First-principles data

* Bi2Pd3O8 in C2/m: r²SCAN enthalpy of formation -0.75 eV per atom
* CaAu3Sn2 in C2/m: r²SCAN enthalpy of formation -0.45 eV per atom
* BaSeO3 in Pnma: r²SCAN enthalpy of formation -2.07 eV per atom; vs measured: BaSeO3 (P21/m): formation enthalpy -1040.6 kJ/mol (single crystal, 298 K)
* Fe7C3 in P6_3mc: r²SCAN enthalpy of formation 0.20 eV per atom
* Sr3Al4Ge2 in P-62m: r²SCAN enthalpy of formation -0.40 eV per atom
* potassium sodalite (K4Al3Si3O12Cl): r²SCAN enthalpy of formation -2.95 eV per atom
* PtAuBi2 in P-3m1: r2SCAN+rVV10 enthalpy of formation -0.16 eV per atom
* Zn2(BO3)(OH)·H2O in P1: r2SCAN+rVV10 enthalpy of formation -1.62 eV per atom
* Cs2RbAu3Bi2 in R-3m: r2SCAN+rVV10 enthalpy of formation -0.41 eV per atom
* MgMnIr2 in P4/mmm: r²SCAN enthalpy of formation -0.40 eV per atom
* BaSrZn2 in Pmc21: r²SCAN enthalpy of formation -0.18 eV per atom
* orthoferrite TmFeO3: r2SCAN+U enthalpy of formation -2.93 eV per atom
* PdPtGa4 in P4/mmm: r²SCAN enthalpy of formation -0.53 eV per atom
* BaPdAg2In4 in R-3m: r²SCAN enthalpy of formation -0.36 eV per atom
* ScPtSn in P-62m: r²SCAN enthalpy of formation -1.07 eV per atom
* Ti6CO2 in Pnnm: r²SCAN enthalpy of formation -1.56 eV per atom
* Sr6N2Po3 in I4/mmm: r2SCAN+rVV10 enthalpy of formation -1.31 eV per atom
* Tl3(B12H12)Cl in R-3m: r²SCAN enthalpy of formation -0.30 eV per atom
* BaIrAl in Pnma: r²SCAN enthalpy of formation -0.49 eV per atom
* AgZn8 in I4/mmm: r²SCAN enthalpy of formation 0.02 eV per atom
* Hf2Ta4Ga3C3 in C2/c: r²SCAN enthalpy of formation -0.70 eV per atom
* PdCuZn2 in P4/mmm: r²SCAN enthalpy of formation -0.33 eV per atom
* LaRhZn in P-62m: r²SCAN enthalpy of formation -0.68 eV per atom
* Na2NpTi2S6 in C2/m: r²SCAN enthalpy of formation -1.67 eV per atom